{"compound": "SiO2(101) surface (α-cristobalite) bearing 4.9 OH/nm² as single silanols", "system": "reaction O-H* + SiMe3(NHSiMe3) → O-SiMe3* + SiMe3(NH2) (first ligand exchange), 1.63 nm² cell", "method": "r2SCAN+rVV10", "Bader net atomic charge on the reacting O atom, transition state [e]": -1.61, "Bader net atomic charge on the reacting H atom, transition state [e]": 0.46, "Bader net atomic charge on the reacting Si atom, transition state [e]": 2.99, "Bader net atomic charge on the reacting N atom, transition state [e]": -1.66}